adsorbed O$_{2}$ on Al/Co-terminated CoAl(110) was studied in rev-vdW-DF2 (remark: some starts fell apart, so it may be short-lived), where its smallest bond length between O of the adsorbate and Al of the surface equals 1.79 Å, its smallest bond length between O of the adsorbate and Co of the surface equals 1.90 Å and its r(O–O) within the adsorbate equals 1.54 Å.
Within vdW-DF2, atomic O adsorbed on bare NiAl(110) (coverage 1.08 per nm²) is found to have a shortest O_ads–Al_surf bond distance of 1.81 Å.